Calculated properties

PET-OMAD-S (machine-learned potential) gives TaNbW2 [P4/mmm] a volume of 16.5 Å³/atom.
HSE06 hybrid DFT predicts that Al$_2$CuIr [Cmme] has a density of states within about 0.4 eV of the Fermi level of 0.064 states/eV per atom.
r2SCAN meta-GGA predicts that Sn$_6$Rh$_4$Ba(001) surface [I$\bar{4}$2m] (9.6 Å film) has a density of states within about 0.2 eV of the Fermi level of 0.540 states/eV per atom.
r2SCAN meta-GGA gives RuMgO$_4$(001) surface [P2/c] (5.0 Å film) a surface energy of 1.01 J/m2.